At the r2SCAN, with a core hole level, lithium niobite (LiNbO$_{2}$) (element: O) shows an average O 1s binding energy (core-hole method) of 530.98 eV and a range of O 1s core-level binding energies across sites of 0.00 eV.

According to r2SCAN, with a core hole, NbAl$_{3}$Li$_{4}$O$_{8}$ (P6$_{3}$/mmc, #194) (element: O) has an average O 1s binding energy (core-hole method) of 531.14 eV and a range of O 1s core-level binding energies across sites of 0.89 eV.